First-principles data

Formula; Space group; Case; Functional; Remark; Result
amorphous In-Zn oxide (In:Zn = 1:1); -; "O atom (bonded to 3 In and 1 Zn; 3.34 Å from the defect) at interstitial H (charge -1; as a hydroxyl; nearest metals Zn at 2.4 Å, Zn at 2.5 Å, Zn at 2.6 Å, Zn at 2.8 Å and In at 3.3 Å)"; LAK on r2SCAN geometries; "such values missed their lab check; a learned potential made the glass; it may ionize in a larger cell; metals trap two of the electrons, and in HSE06 such forms are almost never as stable as charge +1"; ¹⁷O NMR quadrupolar coupling parameter C_Q -1.69 MHz
(OH + H)/Si(100)-(2×1) with one pair on every dimer and all pairs oriented alike along the row; -; band of the O-H stretch of hydrogen-bonded OH bonded to Si (one mode per cell) at the reacting site before the step O-H* + O-MoO2Cl* → (O)2MoO2* + HCl (earlier: MoO2Cl2 binds at O-H and loses Cl as HCl), A_cell = 1.2 nm²; r2SCAN+rVV10; rough for a hydrogen-bonded group; Morse estimate of the anharmonic vibrational wave number 3337 cm-1
Cd_In-substituted γ-InSe (R3m) at an Cd fraction of 6.25% on the In site, 1.1×10²¹ cm⁻³; -; bulk, supercell with neutral dopants, site next to 3 Se and 1 In in the lower (−z) half-layer, fixed undoped r2SCAN+rVV10 lattice, Wyckoff site symmetry 3m, spin-orbit coupling omitted; TASK on r2SCAN+rVV10 geometries; "not checked against measurements; another form is close in energy, and other methods may prefer it"; VBM position above EF in the charged, jellium-compensated undoped cell with the same hole count 0.481 eV
β-Ga2O3 (space group C2/m) doped with 3.2×10²¹ cm⁻³ Pb (8.33% substitution on the Ga sublattice); -; ordered neutral dopants, site CN = 6 (O neighbors), undoped-host lattice (r2SCAN), site sym. m, w/o SOC; TASK on r2SCAN geometries; "not checked against measurements; its carriers are neither clearly free nor bound; the conduction band edge is ill-defined"; "majority-spin energy shift due to doping of the lowest-lying state of the split conduction band bottom -2.135 eV; spectral weight of the lowest level arising from conduction-band-edge splitting in the majority-spin channel 43 %; doping-induced conduction band edge shift ΔEc for the second split level from the bottom (majority spin) 0.836 eV; majority-spin spectral weight of the second-lowest level of the split bottom of the conduction band 53 %"
Si2N2O; Cmc21; C on N's site next to O on N's site, charge +1, spin 1/2, about C1 symmetry, nucleus: C with 3 Si at 1.79 to 1.82 Å, part of the defect and with the most spin; HSE; -; "carbon-13 contact hyperfine coupling 61.7 MHz; ¹³C anisotropic hyperfine parameter b (A∥ = a + 2b) 67.4 MHz; net unpaired spin inside the atomic Voronoi polyhedron 0.797 electrons; s-orbital spin population in the atom's PAW sphere 0.022 electrons; local p-channel spin population (PAW-sphere projection) 0.377 electrons"
interstitial Ti near the interface of SiO2 on Si(001) (model 2); -; 1.0 Å into the Si from interface 1, bonded to 3 O + 1 Si at charge +2, bonded to 3 O + 1 Si at charge -1; HSE; "one site in one model; includes rebonding"; offset ΔQ of the potential energy minima in the configuration coordinate diagram, +1/-1 9.3 amu^½ Å
bare monoclinic HfO2(-111); -; "C atom (in C12H10Co2O6; bonded to O, C and 2 Co) of reacted dicobalt hexacarbonyl tert-butylacetylene (rearranged), coverage 0.76 per nm²"; r2SCAN on r2SCAN+rVV10 geometries; "other products may be lower; less sure, as electrons probably drifted into a level that the hole pulls down"; "QTAIM charge of C in the presence of the core hole, including the hole's charge -0.23 e; change in adsorbate Bader electron population from the ground state to the core-hole state (overestimates electron transfer) 0.20"
BAs (F-43m) with Si on 3.12% of the As sites (1.1×10²¹ cm⁻³); -; periodic array of neutral dopants, at the undoped r2SCAN lattice, no spin-orbit coupling; TASK on r2SCAN geometries; not checked against measurements; number of mobile holes per impurity atom 1
InN(000-1) with co-adsorbed H on surrounding sites; -; reaction C2H5* + H* → C2H6(g) (recombinative desorption) at two neighbouring top atoms (N-C2H5 and N-H), 3/4 ML H, 1.30 nm² supercell; RPBE//r2SCAN+rVV10; "r2SCAN+rVV10 missed its lab check on barriers; a spin crossing wasn't calculated"; energetic span δE, max(Ej − Ei) with state j after state i, desorption included 3.50 eV
Hf-substituted α-Ga2O3 (R-3c, 1.56% Hf on the Ga site, 6.5×10²⁰ cm⁻³); -; periodic dopants in the neutral charge state, lattice vectors of the r2SCAN-relaxed undoped host, spin-orbit effects omitted; r²SCAN; not checked against measurements; scattering potential of the dopant for conduction electrons (product of cell volume and r.m.s. matrix element, wave vector change 0.59 Å⁻¹, 1.04 eV from the band edge) 21 eV Å³
amorphous InGaZnO4 (cooled at 3 K/ps); -; "Ga atom (with a share of the trapped electrons; neighbours O at 1.87, 1.90 and 1.91 Å; nearest metal Ga at 2.54 Å; 1.59 Å from the defect) at an O vacancy with one H 2.2 Å away (charge -1; as H on metal; the missing O was bonded to 2 Ga and 1 Zn; the metals nearest to the vacant site are Ga at 1.6 Å, Ga at 1.6 Å, Zn at 2.1 Å, Ga at 3.2 Å and Zn at 3.4 Å)"; LAK ΔSCF on r2SCAN geometries; "not checked against measurements; a learned potential made the glass; metals trap two of the electrons, and in HSE06 such forms are almost never as stable as charge +1; without the cell's charged background, about 0.2 eV higher per unit of positive charge"; Ga 2p core-level shift (CLS) from the mean Ga binding energy in the pristine film -0.33 eV
non-crystalline In-Ga oxide of metal composition In:Ga = 1:2; -; "In atom (neighbours O at 2.07, 2.08, 2.11, 2.12 and 2.26 Å; nearest metal Ga at 3.02 Å; 2.19 Å from the defect) at an O vacancy (charge +2; the missing O was bonded to 2 In and 1 Ga; nearest metals Ga at 2.1 Å, In at 2.2 Å, In at 2.4 Å, Ga at 2.9 Å and Ga at 3.4 Å)"; r²SCAN; "not checked against measurements; a learned potential made the glass; without the cell's charged background, about 0.2 eV higher per unit of positive charge; with the core hole its sign may differ"; "initial-state In 1s core-level binding energy shift relative to the In average in the defect-free film -0.07 eV; initial-state ΔBE(In 1s) vs. the same atom without the defect 0.39 eV"
amorphous In-Ga oxide (In:Ga = 1:5); -; "Ga atom (bonded to 4 O; 3.32 Å from the defect) at interstitial H (charge -1; as a hydroxyl; nearest metals Ga at 2.4 Å, Ga at 2.5 Å, Ga at 2.5 Å, Ga at 2.7 Å and Ga at 2.8 Å)"; r²SCAN; "such values missed their lab check; a learned potential made the glass; metals trap two of the electrons, and in HSE06 such forms are almost never as stable as charge +1; the sign means little, as η is near 1"; "⁷¹Ga QCC (C_Q) 13.5 MHz; asymmetry parameter of the nuclear quadrupole interaction 0.92"
amorphous 5:1:3 indium-gallium-zinc oxide; -; In atom (bonded to 5 O at 2.06 to 2.22 Å), no defects, quench #6; LAK on r2SCAN geometries; "such values missed their lab check, which had only other elements; a learned potential made the glass"; ¹¹⁵In quadrupole coupling C_Q (eQV_zz/h) -178 MHz
ordered Hf0.5Zr0.5O2; Cmmm, orthorhombic; W at the Zr position (WZr); HSE; -; "shortest W–O separation, defect charge -3 2.04 Å; off-centre displacement of the W atom at charge -3 0.27 Å"
gaseous TiOCl2; -; name: dichlorooxotitanium; binary-encounter-Bethe (BEB) theory on G0W0 levels//ωB97X-D3(BJ); not checked against measurements; "total electron ionization (EI) cross-section maximum 11.4 Å²; electron impact energy at maximum σ_ion 77 eV"